DFT results

Calculations on a (10-10)-oriented CrNbSi surface in P-62m, no. 189 (11.4 Å thick film) with DFT-PBEsol yield an electron work function of 4.36 eV. Calculations on a (001)-oriented Ni2Zr3Sc2 surface in C2/m, no. 12 (15.0 Å thick film) with DFT-r2SCAN yield a mean nearest-neighbour distance of 2.576 Å, an extent of the slab's atomic coordinates along the surface normal of 13.52 Å and a shortest nearest-neighbor distance of 2.443 Å. Calculations on an O atom occupying a C lattice site (O_C) in AlZnNb4C2 in P-6m2, no. 187 (1 out of 8) with DFT-HSE06 yield a density of states within about 0.4 eV of the Fermi energy of 0.378 states/eV per atom. Calculations on AgCu2LiCl4 in I-4, no. 82 with r2SCAN0 yield a computed energy band gap of 3.69 eV. With DFT-r2SCAN, we obtain for Hf4O in Pm-3m, no. 221 a unit cell dimension a of 4.494 Å. With DFT-r2SCAN, we obtain for a (110)-oriented AlFe3Si2 surface in P4/mmm, no. 123 (3.9 Å thick film) a net spin moment of 1.14 Bohr magnetons per atom. With vdW-DF3-opt1, we obtain for AgSbS3 in C2/m, no. 12 a density of states within about 0.4 eV of the Fermi energy of 0.408 states/eV per atom. With mBEEF, we obtain for a neutral S vacancy in BeCdSSe in P3m1 (36-atom cell, from the pure elements) (remark: doubtful: it includes the strain energy of another functional's geometry) an E_f of 3.09 eV.